formula; system; functional; remark; H passivation (binding) energy vs. interstitial H at 8.9 Å depth in In0.5Ga0.5As, EF − E_VBM = 0 in In0.5Ga0.5As, positive if bound [eV]
H-decorated As vacancy near the interface of In0.5Ga0.5As grown pseudomorphically on InP(001); depth in In0.5Ga0.5As = 0.8 Å, relative to interface 1; HSE06 hybrid DFT; "one site in one model; its depth differs with its charge; not checked against measurements"; 0.78